Calculated properties

Q: What does r2SCAN+SOC give for intermetallic Au6Ag5Sn (C2/m) (remark: doubtful: it includes the strain energy of another functional's geometry)?
A: The E_form is -0.03 eV atom⁻¹.

Task: estimate the rev-vdW-DF2 result for a sheet of Hf2Zr2S7Se (Cm) (2 layers).
Answer: theoretical bandgap 0.83 eV

Task: estimate the HSE result for an In(Mo) center in MoP (molybdenum phosphide) (P3m1) (substitution level 1/18).
Answer: DOS within ~0.4 eV of E_F 0.286 states/eV per atom

Q: What does HSE give for the (010) ordered Ge0.75Si0.25 surface (P2_1/m) (film thickness: 11.8 Å, termination: H)?
A: The theoretical smallest valence-to-conduction band gap at the same k-point is 1.737 eV and the surface energy γ relative to the bulk crystal and gas-phase H2 is 0.245 J/m2.

Q: What does r²SCAN give for the (110) OsSbTe surface (P2_1/c) (slab thickness = 8.9 Å)?
A: The WF is 4.70 eV.

Q: What does HSE give for intermetallic Sc2CoAl8 (P4/mmm)?
A: The DOS within ~0.4 eV of E_F is 0.257 states/eV per atom.

Task: estimate the r2SCAN+D4 result for the (010) face of lithium calcium gallium nitride LiCaGaN2 (P2_1/c) (slab thickness = 3.4 Å).
Answer: electron affinity χ 2.48 eV

Task: estimate the r²SCAN result for a V(Zn)× center in intermetallic Sr2RhZn (R3m) (28-atom supercell).
Answer: mean outward relaxation of the nearest neighbours around the defect 0.058 Å and largest displacement magnitude among host-lattice atoms 0.134 Å

Q: What does LDA give for a H(i)× center in Y2H2ClI3 (P3m1) (32-atom supercell)?
A: The theoretical maximum gap around the Fermi energy is 2.083 eV and the theoretical electronic gap between occupied and empty levels is 0.148 eV.

Task: estimate the HSE result for the (001) face of lanthanum platinum nitride La2PtN2 (I4/mmm) (slab thickness = 12.6 Å).
Answer: theoretical smallest valence-to-conduction band gap at the same k-point 0.494 eV

Task: estimate the r²SCAN result for intermetallic Pd2Au3In (Fddd).
Answer: lattice parameter a 5.810 Å, unit-cell edge length b 8.146 Å and unit-cell edge length c 17.22 Å

Task: estimate the r2SCAN+D3(BJ) result for B substituting for C (site 2 of 2) in RbKPdC2 (P3m1) (1 in 12) (remark: doubtful).
Answer: theoretical maximum gap around the Fermi energy 1.137 eV